Calculated properties

Formula, Symmetry, Case, Functional, Remark, Defect formation enthalpy ΔH_f [eV]
ScYN2, "C2, No. 5", "neutral antisite Y on the Sc sublattice (Y_Sc) (site 1 of 3), 36-atom supercell, referenced to the pure elements", HSE06, doubtful: it includes the strain energy of another functional's geometry, 0.49
Mg4Rh2AuCu, R-3m, "neutral Mg vacancy (14-fold site), 32-atom cell, from the pure elements", r²SCAN, -, 2.48
AlGa2N3, "Pm, No. 6", "neutral N vacancy (V_N) (site 6 of 6), 24-atom supercell, referenced to the pure elements", r²SCAN, -, 3.89
AlGa9Mg2, "P4/mmm, No. 123", "neutral Ga vacancy (V_Ga) (site 1 of 4), 24-atom supercell, referenced to the pure elements", SCAN+rVV10, doubtful: it includes the strain energy of another functional's geometry, 0.25
GaIn2Ag3Se6, "C2, No. 5", "neutral Se vacancy (V_Se) (site 3 of 6), 24-atom supercell, referenced to the pure elements", HSE06, -, 2.52
Ag3Sc2, "I4/mmm, No. 139", "neutral Sc vacancy (V_Sc), Sc-rich environment, 25 atoms per supercell", r²SCAN, -, 2.19
Fe7Ti, "Im-3m, No. 229", "neutral Fe vacancy (V_Fe) (next to 8 Fe), Ti-rich environment, 32 atoms per supercell", mBEEF, doubtful: it includes the strain energy of another functional's geometry, 2.15
CuAgIrY3Mg3, "P3, No. 143", "neutral antisite Cu on the Mg sublattice (Cu_Mg), 27-atom supercell, referenced to the pure elements", vdW-DF-C09, doubtful: it includes the strain energy of another functional's geometry, 0.52
Mo5W2Nb, "I4/mmm, No. 139", "neutral Nb vacancy (V_Nb), 32-atom supercell, referenced to the pure elements", r²SCAN, -, 4.26
Cd4Hg2Se5Te, P3m1, "neutral H interstitial, 48-atom cell, from the pure elements", PBEsol, -, 1.22
Al3Fe8Nb, "P3m1, No. 156", "neutral Fe vacancy (V_Fe) (site 4 of 4), 36-atom supercell, referenced to the pure elements", PBEsol, -, 1.55
AlGa6Sb7, "P1, No. 1", "neutral Ga vacancy (V_Ga) (site 4 of 6), 28-atom supercell, referenced to the pure elements", r2SCAN+SOC, doubtful: it includes the strain energy of another functional's geometry, 2.46
CrV5, "Cmmm, No. 65", "neutral antisite vanadium on the Cr sublattice, Cr-rich environment, 24 atoms per supercell", PET-OMat-S (machine-learned potential), -, 0.18
Ge10Si5C, Pm, "neutral Si-on-C antisite, 64-atom cell, from the pure elements", PET-MAD-S 1.6 (machine-learned potential), -, -2.87
ZnPt3Ca2, "R-3m, No. 166", "neutral Pt vacancy (V_Pt), 24-atom supercell, referenced to the pure elements", MACE-MPA-0 (machine-learned potential), -, 2.30
TaNb6In, Pm-3, "neutral Ta vacancy, 32-atom cell, from the pure elements", SOGGA, doubtful: it includes the strain energy of another functional's geometry, 3.91
Ni5PdSe8, "I-4m2, No. 119", "neutral Se self-interstitial (Se_i), 28-atom supercell, referenced to the pure elements", optPBE-vdW, doubtful: it includes the strain energy of another functional's geometry, 2.36
InSc3Y2N6, "P2/m, No. 10", "neutral N vacancy (V_N) (next to 2 Sc and 4 Y), 24-atom supercell, referenced to the pure elements", optB88-vdW, doubtful: it includes the strain energy of another functional's geometry, 4.25
AlGa4Au3Ca2, "P-4m2, No. 115", "neutral Ga vacancy (V_Ga) (site 1 of 3), 30-atom supercell, referenced to the pure elements", HSE06, doubtful: it includes the strain energy of another functional's geometry, 1.10
Cr3Se4, "P-1, No. 2", "neutral Se vacancy (V_Se) (4-fold site), Cr-rich environment, 28 atoms per supercell", r²SCAN, doubtful: it includes the strain energy of another functional's geometry, 0.79
HfCoF6, "R-3, No. 148", "neutral Co vacancy (V_Co), 32-atom supercell, referenced to the pure elements", PBEsol, doubtful, 3.62
IrCaNaH6, "F-43m, No. 216", "neutral antisite Ir on the Na sublattice (Ir_Na), 72-atom supercell, referenced to the pure elements", PBEsol, -, 4.76
Al7CuY2, "P4mm, No. 99", "neutral Al vacancy (V_Al) (site 2 of 5), 30-atom supercell, referenced to the pure elements", vdW-DF-cx, doubtful: it includes the strain energy of another functional's geometry, 0.20
Y8GeAs4S3, "R-3m, No. 166", "neutral As vacancy (V_As) (site 1 of 2), 32-atom supercell, referenced to the pure elements", PET-OMat-S (machine-learned potential), -, 3.55